atomic Cl adsorbed on bare θ-TaN(0001), ending in Ta, at an adsorbate coverage of 1.12 per square nanometre / rev-vdW-DF2 (remark: the surface is metastable, as it has a lower form) / shortest bond from adsorbate Cl to surface Ta: 2.52 Å
TiCl4 adsorbed on amorphous Ta2O5 with 4.7 OH per nm², coverage 0.79 per nm², intact / r²SCAN+rVV10 (remark: distant slab atoms move, so it may depend on the cell's size; one small patch, and a learned potential made the glass; the surface is metastable, as it has a lower form) / shortest bond from adsorbate Cl to surface Ta: 2.60 Å / shortest bond from adsorbate Ti to surface O: 2.02 Å / shortest hydrogen bond (O-H···Cl, from the surface's H to the acceptor): 2.27 Å / largest change in Ti-Cl bond length on adsorption: 0.336 Å